PBE+D3(BJ) run on NbMo2S6 in #8, ultrathin sheet, number of layers: 2 finished: ⟨d_NN⟩ = 2.410 Å, geometric thickness (center to center of the outermost atoms) = 8.995 Å, average spacing between neighboring layers = 5.874 Å
PBE run on PtCuSn2 in #164, (10-10)-oriented surface, t_film = 3.5 Å finished: electron work function = 4.3 eV